harmonic transition-state theory on r2SCAN+rVV10//rev-vdW-DF2 gives the reaction Al(CH3)2Cl* → Al(CH3)2* + Cl* on Al-terminated γ-TiAl(110) precovered with 6.6 I per nm² (slab cell with a surface area of 1.37 nm²) (remark: the same calculation in rev-vdW-DF2 missed its lab check on clean surfaces' barriers; the surface itself rearranges; the layer rearranges into a higher form than its reference, and a lower one may exist; an adsorbed state may be short-lived; may include a further rebuilding of the surface; the slab's lower magnetic state isn't used; may be too fast, as any rise to the separated fragments isn't counted) a log10 of the rate constant of the forward reaction in s⁻¹ at 200 °C of 3.9, a log10 of the rate constant of the forward reaction in s⁻¹ at 300 °C of 5.3 and a log10 of the rate constant of the forward reaction in s⁻¹ at 400 °C of 6.3. PBEsol ΔSCF on r2SCAN geometries predicts that a pair made of a carbon-on-silicon antisite and fluorine on the carbon site in 4H-carborundum (4H polytype, charge -3, on the Si site with 4 C at 1.89 to 1.90 Å, atom: C with 1 F at 1.42 Å and 3 Si at 1.86 to 1.87 Å, 1.4 Å from the defect) (remark: such values missed their lab check) has a C 1s BE shift referenced to the same crystallographic site in the pristine host of 0.38 eV and a C 1s XPS chemical shift vs. the mean of all carbon sites in the defect-free crystal of 0.41 eV. hybrid DFT (HSE06) gives As on Ge's site next to a vacancy of O in rutile GeO2 [P42/mnm] (charge 0, spin 1/2, about Cs symmetry, nucleus: O with 2 Ge at 1.84 to 1.85 Å and 1 As at 2.00 Å, 3.49 Å from the atom with the most spin, mean of 2 alike) (remark: this charge is never the stable one) a smallest-magnitude principal value of the ¹⁷O hyperfine tensor of -14.8 MHz, an intermediate-magnitude principal value of the ¹⁷O hyperfine tensor of -15.3 MHz, a largest-magnitude principal value of the ¹⁷O hyperfine tensor of -23.5 MHz and an A_iso^core(¹⁷O) of 1.93 MHz. HSE06 at r2SCAN's lattice predicts that a pair made of beryllium on the gallium site and titanium on the gallium site in monoclinic gallium sesquioxide (charge state 0, on 4-fold and 6-fold coordinated Ga sites, C1 symmetry) has an interatomic distance d_Be–O from the defect Be, averaged over 2 adjacent O atoms of 1.621 Å. PBEsol on r2SCAN geometries gives the recoil ejection of Br from the surface of Br-modified a-HfO2 (O → 2 Br, 0.8 per nm²), initially bare (Br sitting 0.40 Å below the top atom, 2-fold coordinated to substrate Hf, kicked straight out along the normal, lateral cell area 1.19 nm², 0 K) (remark: not checked against measurements; a learned potential made the glass) a neutral Br removal energy at frozen geometry of 5.31 eV. PBEsol on HSE06 geometries predicts that a pair made of zirconium on the aluminum site and interstitial nitrogen in wurtzite aluminium nitride (defect charge -1, electron spin 1/2, point symmetry ~C1) (remark: this charge is never the stable one) has a total aluminum spin population of 0.09 electrons, a total nitrogen spin population of 0.91 electrons and a total zirconium spin population of 0.00 electrons. r2SCAN+rVV10 gives a surface O atom (bonded to H and Al, and to B of the adsorbate; accepting an H bond from O; 0.1 Å below the adsorbate-free surface's top heavy atom; one of 2 alike) beside reacted BCl3 (split into BCl2 (on O) and Cl (on Al)) on hydroxylated α-Al2O3(0001), with 5.1 terminal OH and 5.1 bridging OH per nm² (coverage 0.73 per nm²) (remark: other products may be lower) an O-H bond distance of 0.97 Å, an O-Al bond distance of 2.04 Å, an O–B(ads) bond length of 1.50 Å and a H-bond distance as acceptor, measured to the H on the donor O of 1.77 Å. DFT (PBEsol) gives an interstitial gold atom in cubic yttrium sesquioxide (in the lowest-lying minimum on its diffusion path) (remark: a rival form or path lies close; not checked against measurements) a V_rel (q = -1, E_F = VBM) of 22.7 Å3 and an Ω_rel for q = -1 with E_F at the conduction-band minimum of 18.6 Å3.